Compound; Symmetry; System; Functional; Remark; r_min(C–O), charge state q = +4 [Å]; r_min(C–O), charge state q = +2 [Å]; r_min(C–O), charge state q = +1 [Å]; r_min(C–O), charge state q = 0 [Å]
ZnMgO2; Pmc2_1, No. 26; interstitial carbon atom (C_i), ordered alloy; hybrid DFT (HSE06); this charge state isn't settled; 1.27; 1.28; 1.20; 1.30